Computed values

Compound & Space group & Functional & Result & measured \\
\hline
Bi2O3 & Pa-3 & DFT (r2SCAN) & density 8.49 g/cm³; cohesive energy 3.87 eV/atom & Bi2O3 (monoclinic, P21/c): cohesive energy 3.573 eV per atom (0 K); Bi2O3 (α (bismite), P21/c): density 9.371 g/cm³ (X-ray) \\
CaCdSe$_{2}$ & #156 & r²SCAN+rVV10 & formation energy -1.42 eV/atom & - \\
CsSc$_{3}$O$_{5}$ & #155 & DFT (r2SCAN) & volume 14.2 Å³/atom & - \\
ScCoRhGa & #216 & DFT (r2SCAN) & density 8.12 g/cm³; energy above competing phases 47 meV/atom; cohesive energy 4.93 eV/atom; states at Fermi level 0.25 per eV per atom & - \\
(0 1 0)-oriented β′-LiNiPO$_{4}$ surface & - & HSE06, as a correction to r²SCAN+U+rVV10 & ionisation energy by HSE06 8.83 eV; electron affinity by HSE06 at the most stable face 3.72 eV & - \\
CaRe8Ru47 & P-6m2 & DFT (r2SCAN) & net magnetic moment 0.00 μB/atom & - \\
SrSnGe & #156 & r²SCAN+rVV10 & flatness of the equilibrium shape 1 & - \\
Cs$_{24}$PdTh$_{12}$Se$_{35}$ & #8 & HSEsol & calculated band gap with spin-orbit coupling 2.13 eV; density 5.53 g/cm³; energy above competing phases 25 meV/atom & - \\